Calculations on Sc substituting for Zr (next to 2 Nb and 6 Rh) in Zr6NbRh5 in C2/m (1 in 12) with PBEsol yield a substitution energy E_sub of -0.2 eV.
Calculations on sulfur incorporated on the oxygen sublattice (site 2 of 2) in Sr5CaO6 in C2/m (1 in 24) with vdW-DF (remark: doubtful: it includes the strain energy of another functional's geometry) yield a substitution energy E_sub of 2.6 eV.
With PET-OMat-S (machine-learned potential), we obtain for Au substituting for Ru (next to 6 Ru and 8 V) in V2Ru3Zn in P4/mmm (1 in 12) a substitution energy E_sub of 1.3 eV.
Calculations on strontium incorporated on the calcium sublattice (11-fold site) in Ca2AuGe2 in C2/m (1 in 12) with r2SCAN yield a substitution energy E_sub of 0.1 eV.
With PBEsol, we obtain for magnesium incorporated on the vanadium sublattice (site 1 of 3) in TiV3O6 in R3m (1 in 9) (remark: doubtful) a substitution energy E_sub of -0.2 eV.
With r2SCAN, we obtain for hafnium incorporated on the scandium sublattice (site 2 of 3) in Sc5Ir3 in P-1 (1 in 20) a substitution energy E_sub of 0.2 eV.
Calculations on Ge substituting for In in Mg2AgInTe4 in I-42m (1 in 4) with LDA (remark: doubtful: it includes the strain energy of another functional's geometry) yield a substitution energy E_sub of 1.3 eV.
With r2SCAN, we obtain for zirconium incorporated on the niobium sublattice in a sheet of NbSn3S8 (1 in 4) a substitution energy E_sub of -1.9 eV.
Calculations on sulfur incorporated on the oxygen sublattice (site 3 of 4) in TiSi3O8 in P3 (1 in 24) with r2SCAN yield a substitution energy E_sub of 3.3 eV.
With HSE06, we obtain for selenium incorporated on the oxygen sublattice (4-fold site) in Ba4Ta2O9 in P63/m (1 in 18) a substitution energy E_sub of 2.4 eV.
Calculations on aluminum incorporated on the arsenic sublattice in Pd5CuAs in P4/mmm (1 in 4) with BEEF-vdW (remark: doubtful: it includes the strain energy of another functional's geometry) yield a substitution energy E_sub of -0.6 eV.
With PBEsol, we obtain for chlorine incorporated on the sulfur sublattice in Li4SSe in P4/mmm (1 in 4) a substitution energy E_sub of 1.3 eV.
Calculations on germanium incorporated on the silicon sublattice in Hg4SiSe6 in Cc (1 in 4) with r2SCAN (remark: doubtful: it includes the strain energy of another functional's geometry) yield a substitution energy E_sub of 0.7 eV.
With r2SCAN+D3(BJ), we obtain for arsenic incorporated on the sulfur sublattice in MgCu2SiS2Se2 in C2 (1 in 8) a substitution energy E_sub of 2.1 eV.
Calculations on Co substituting for Cu in IrCu2 in P-3m1 (1 in 18) with r2SCAN yield a substitution energy E_sub of 0.3 eV.
Calculations on rhodium incorporated on the antimony sublattice (3-fold site) in Sb2AsS2 in C2/m (1 in 12) with rev-vdW-DF2 yield a substitution energy E_sub of 0.6 eV.